Crystal & Symmetry & System & Method & Remark & Overall energy of reaction per atom etched [eV] \\
\hline
solid InF$_{3}$ & R-3c & etch reaction InF3(s) + 2 H(Me2amd)(g) → InF(Me2amd)2(g) + 2 HF(g) (Me2amd = N,N'-dimethylacetamidinate) & r2SCAN+rVV10 & - & 2.82 \\
GaF3(01-12) at its sixfold site & - & reaction Ga* + 3 F* + 3 CH4(g) → Ga vacancy + Ga(CH3)3(g) + 3 HF(g) at a top Ga atom (originally bonded to 6 F), 2.01 nm² cell & ωB97M-V//r2SCAN+rVV10 & r2SCAN+rVV10 missed its lab check on which materials etch & 7.20 \\
solid PdCl$_{2}$ & Pnnm & etch reaction PdCl2(s) + TMEDA(g) → PdCl2(TMEDA)(g) (TMEDA = tetramethylethylenediamine) & rev-vdW-DF2//r2SCAN+rVV10 & only r2SCAN+rVV10 has a lab check's verdict & -0.50 \\
solid ZnCl$_{2}$ & Pna21 & etch reaction ZnCl2(s) + 2 CH3CN(g) → ZnCl2(CH3CN)2(g) & r2SCAN+rVV10 & - & 0.36 \\
α-AlF3(01-12) with one added AlF3 unit & - & reaction Al* + 3 F* + H(Me2amd)(g) → AlF2(Me2amd)(g) + HF(g) (Me2amd = N,N'-dimethylacetamidinate) at the added Al atom (originally bonded to 5 F), 1.92 nm² cell & ωB97M-V//r2SCAN+rVV10 & r2SCAN+rVV10 missed its lab check on which materials etch & 2.92 \\
NiF$_{2}$ surface with (110) orientation & - & reaction Ni* + 2 F* + 2 Hacac(g) → Ni vacancy + Ni(acac)2(g) + 2 HF(g) at a top Ni atom (originally bonded to 5 F), 1.20 nm² supercell & ωB97M-V//r2SCAN+rVV10 & r2SCAN+rVV10 missed its lab check on which materials etch; another spin state is close in energy & 4.03 \\
fluorinated ($\bar{1}$11) facet of m-HfO$_{2}$ carrying 18.3 F per square nanometre & - & reaction Hf* + 4 F* + Hdmae(g) → Hf vacancy + HfF3(dmae)(g) + HF(g) (dmae = 2-dimethylaminoethoxide) at a top Hf atom (originally bonded to already come out onto the surface, 6.3 Å from its site, and has 6 F), rebuilt surface, 1.31 nm² simulation cell & r2SCAN+rVV10 & this method missed its lab check on which materials etch; the surface has many rebuilt forms, and lower ones may exist; the surface is metastable, as it has a lower form & 2.50 \\
bulk NiCl2 & R-3m & etch reaction NiCl2(s) + H(Me2amd)(g) → NiCl(Me2amd)(g) + HCl(g) (Me2amd = N,N'-dimethylacetamidinate) & r2SCAN+rVV10 & - & 2.67 \\
amorphous Al$_{2}$O$_{3}$ with 7.2 F/nm² & - & reaction Al* + 3 F* + 3 HCOOH(g) → Al vacancy + Al(HCOO)3(g) + 3 HF(g) at a top Al atom (originally bonded to 2 O and 2 F), 1.11 nm² supercell & HSE06-D3(BJ)//r2SCAN+rVV10 & r2SCAN+rVV10 missed its lab check on which materials etch; one patch of a glass that a learned potential made; the surface is metastable, as it has a lower form & 3.06 \\
clean CuO(111) surface & - & reaction Cu* + 2 HCOOH(g) → Cu vacancy holding 2 H + Cu(HCOO)2(g) at a top Cu atom (originally bonded to 3 O), 1.39 nm² supercell & RPBE//r2SCAN+rVV10 & r2SCAN+rVV10 missed its lab check on which materials etch; another spin state is close in energy; its electronic state is in doubt; r2SCAN+rVV10 distorts this crystal's cell & -0.10 \\
solid In$_{2}$O$_{3}$ & Ia-3 & etch reaction 1/2 In2O3(s) + 3 HCOOH(g) → In(HCOO)3(g) + 1.5 H2O(g) & RPBE//r2SCAN+rVV10 & only r2SCAN+rVV10 has a lab check's verdict & -0.40 \\
bulk LaF3 & P-3c1 & etch reaction LaF3(s) + Hdmae(g) → LaF2(dmae)(g) + HF(g) (dmae = 2-dimethylaminoethoxide) & rev-vdW-DF2//r2SCAN+rVV10 & only r2SCAN+rVV10 has a lab check's verdict & 3.96 \\
β-ZrF4(100) with one added ZrF4 unit & - & reaction Zr* + 4 F* + 4 HCl(g) → ZrCl4(g) + 4 HF(g) at the added Zr atom (originally bonded to 6 F), 1.54 nm² cell & RPBE//r2SCAN+rVV10 & r2SCAN+rVV10 missed its lab check on which materials etch & 0.76 \\
Cu(111) surface with an adatom & - & reaction Cu* + 2 CH3COOH(g) → Cu(CH3COO)2(g) + H2(g) at the added Cu atom (originally bonded to 3 Cu), 1.37 nm² supercell & r2SCAN+rVV10 & not checked against measurements & 0.56 \\
solid MnCl$_{2}$ & R-3m & etch reaction MnCl2(s) + NH3(g) → MnCl2(NH3)(g) & ωB97M-V//r2SCAN+rVV10 & only r2SCAN+rVV10 has a lab check's verdict & 1.37 \\
solid CoO & Fm-3m & etch reaction CoO(s) + 2 Hhfac(g) → Co(hfac)2(g) + H2O(g) & HSE06-D3(BJ)//r2SCAN+rVV10 & only r2SCAN+rVV10 has a lab check's verdict; another spin state is close in energy & -0.12 \\
bulk Ru & P63/mmc & etch reaction Ru(s) + 3 CO(g) → Ru(CO)3(g) & r2SCAN+rVV10 & - & -0.04 \\
fluorinated anatase TiO$_{2}$(101) at 10.3 F/nm² & - & reaction Ti* + 4 F* + 3 Al(CH3)3(g) → Ti vacancy + TiF(CH3)3(g) + 3 AlF(CH3)2(g) at a top Ti atom (originally bonded to 4 O and 2 F), 1.16 nm² supercell & rev-vdW-DF2//r2SCAN+rVV10 & r2SCAN+rVV10 missed its lab check on which materials etch & 3.28 \\
ScF$_{3}$(100) (6-fold coordinated site) & - & reaction Sc* + 3 F* + 2 HCl(g) → Sc vacancy + ScFCl2(g) + 2 HF(g) at a top Sc atom (originally bonded to 6 F), 1.62 nm² supercell & ωB97M-V//r2SCAN+rVV10 & r2SCAN+rVV10 missed its lab check on which materials etch; includes a rearrangement of the surface; the vacancy's form may be peculiar to r2SCAN+rVV10 & 4.83 \\
LiF surface with (100) orientation & - & reaction Li* + F* + CH3OH(g) → Li vacancy + Li(OCH3)(g) + HF(g) at a top Li atom (originally bonded to 5 F), 1.18 nm² supercell & RPBE//r2SCAN+rVV10 & r2SCAN+rVV10 missed its lab check on which materials etch & 3.97 \\
amorphous AlOF & - & reaction Al* + 3 F* + 3 HBr(g) → Al vacancy + AlBr3(g) + 3 HF(g) at a top Al atom (originally bonded to 4 F and 2 O), in a rebuilt form of the surface, 1.39 nm² cell & RPBE//r2SCAN+rVV10 & r2SCAN+rVV10 missed its lab check on which materials etch; one site of one small amorphous model & 3.63 \\
MgCl$_{2}$ surface with (10$\bar{1}$4) orientation & - & reaction Mg* + 2 Cl* + HI(g) → Mg vacancy + MgClI(g) + HCl(g) at a top Mg atom (originally bonded to 5 Cl), 1.56 nm² supercell & r2SCAN+rVV10 & this method missed its lab check on which materials etch & 3.31 \\
solid MgF$_{2}$ & P42/mnm & etch reaction MgF2(s) + 2 HNMe2(g) → Mg(NMe2)2(g) + 2 HF(g) & RPBE//r2SCAN+rVV10 & only r2SCAN+rVV10 has a lab check's verdict & 5.92 \\
($\bar{1}$11) crystal plane of beta-phase ZrF$_{4}$, as a surface & - & reaction Zr* + 4 F* + Ga(NMe2)3(g) → Zr vacancy + ZrF3(NMe2)(g) + GaF(NMe2)2(g) at a top Zr atom (originally bonded to 6 F), 1.80 nm² supercell & HSE06-D3(BJ)//r2SCAN+rVV10 & r2SCAN+rVV10 missed its lab check on which materials etch & 2.80 \\
bulk CoCl2 & R-3m & etch reaction CoCl2(s) + Hacac(g) → CoCl(acac)(g) + HCl(g) & RPBE//r2SCAN+rVV10 & only r2SCAN+rVV10 has a lab check's verdict & 0.62 \\
fluorinated ($\bar{1}$11) facet of m-ZrO$_{2}$ carrying 18.0 F per square nanometre & - & reaction Zr* + 4 F* + 4 Hhfac(g) → Zr vacancy + Zr(hfac)4(g) + 4 HF(g) at a top Zr atom (originally bonded to already come out onto the surface, 6.4 Å from its site, and has 6 F), rebuilt surface, 1.33 nm² simulation cell & HSE06-D3(BJ)//r2SCAN+rVV10 & r2SCAN+rVV10 missed its lab check on which materials etch; the surface has many rebuilt forms, and lower ones may exist; the surface is metastable, as it has a lower form & 2.05 \\
non-crystalline HfF$_{4}$ & - & reaction Hf* + 4 F* + 2 Zn(C2H5)2(g) → Hf vacancy + HfF2(C2H5)2(g) + 2 ZnF(C2H5)(g) at a top Hf atom (originally bonded to 6 F), 1.39 nm² supercell & r2SCAN+rVV10 & this method missed its lab check on which materials etch; one site of one small amorphous model & 5.21 \\
surface-fluorinated wurtzite ZnO(10$\bar{1}$0), θ(F) = 11.9 nm⁻² & - & reaction Zn* + 2 F* + Hacac(g) → Zn vacancy + ZnF(acac)(g) + HF(g) at a top Zn atom (originally bonded to 4 F and 1 O), 1.34 nm² supercell & rev-vdW-DF2//r2SCAN+rVV10 & r2SCAN+rVV10 missed its lab check on which materials etch; the surface is metastable, as it has a lower form & 1.83 \\
clean MgO(100) surface & - & reaction Mg* + 2 CF3COOH(g) → Mg vacancy holding 2 H + Mg(CF3COO)2(g) at a top Mg atom (originally bonded to 5 O), 1.41 nm² supercell & ωB97M-V//r2SCAN+rVV10 & r2SCAN+rVV10 missed its lab check on which materials etch & 0.61 \\
fluorine-terminated rutile SnO$_{2}$(110) at 9.3 F nm⁻² & - & reaction Sn* + 4 F* + 4 Al(CH3)3(g) → Sn vacancy + Sn(CH3)4(g) + 4 AlF(CH3)2(g) at a top Sn atom (originally bonded to 5 O and 1 F), 1.29 nm² supercell & r2SCAN+rVV10 & this method missed its lab check on which materials etch; sensitive to the slab's thickness; the last uptake includes an O atom's return to its site & 0.62 \\
YF$_{3}$ surface with (010) orientation & - & reaction Y* + 3 F* + CH4(g) → Y vacancy + YF2(CH3)(g) + HF(g) at a top Y atom (originally bonded to 8 F), 1.66 nm² supercell & rev-vdW-DF2//r2SCAN+rVV10 & r2SCAN+rVV10 missed its lab check on which materials etch & 8.27 \\
fluorinated β-Ga$_{2}$O$_{3}$ (010) surface with an F coverage of 11.6 nm⁻² & - & reaction Ga* + 3 F* + CH4(g) → Ga vacancy + GaF2(CH3)(g) + HF(g) at a top Ga atom (originally bonded to 3 F and 2 O), 1.37 nm² supercell & rev-vdW-DF2//r2SCAN+rVV10 & r2SCAN+rVV10 missed its lab check on which materials etch; the surface is metastable, as it has a lower form & 4.45 \\